According to r²SCAN, intermetallic Sc2RuRh [Fm-3m] has a n(Sc 3d) per atom summed over filled states of 1.8, an occupied Sc 3d band centre relative to E_F of -2.09 eV, a n(Ru 4d) per atom summed over filled states of 7.6, an occupied Ru 4d band centre relative to E_F of -1.75 eV, a n(Rh 4d) per atom summed over filled states of 8.4 and an occupied Rh 4d band centre relative to E_F of -2.56 eV.
At the r²SCAN level, La4Pd9Al24 [P-1] shows a closest Pd–Al contact distance of 2.54 Å and a closest La–Al contact distance of 3.14 Å.